crystal	space group	system	functional	remark	strain normal to the (0001) plane [%]
TaNbC2	R-3m	+1.2% biaxial strain in the (0001) plane	DFT (PBE)	-	-0.844
C14 Laves phase NbFe2	P63/mmc	-3% biaxial strain in the (0001) plane	DFT (PBEsol)	doubtful	2.387
wurtzite indium(III) arsenide	P63mc	-0.5% equibiaxial strain in (0001)	DFT (PBEsol)	-	0.285
PdCoSe2	R-3m	-2.4% biaxial strain in the (0001) plane	DFT (PBE)	-	1.346